Calculated properties

[BEEF-vdW] NaBaTi₂O₆ (P4/mmm): volume per atom = 12.6 A^3/atom
[r2SCAN] Dy₂Ni₂Te (P6̄m2): volume per atom = 22.6 A^3/atom